Simulation summary

Within HSE06, Ga2Pt2SrBa(11-20) surface (P-3m1, trigonal) (8.7 Å thick film) is found to have an E_vac − EF of 3.14 eV.
Within PBEsol, Zr2HfSc(001) surface (Pnma, orthorhombic) (12.8 Å thick film) is found to have an E_vac − EF of 3.22 eV.
Within BLYP, Al2NiLu(001) surface (Cmcm, orthorhombic) (6.8 Å thick film) is found to have an E_vac − EF of 3.35 eV.
The (110) surface of half-Heusler HfRhAs (F-43m) (6.4 Å film) was studied in GAM, where its E_vac − EF equals 4.02 eV.